| compound | space group | functional | average volume per atom [Å^3/atom] |
|---|---|---|---|
| Ta$_{2}$Pt$_{2}$SiGe | Pm | hybrid DFT (HSE06) | 15.7 |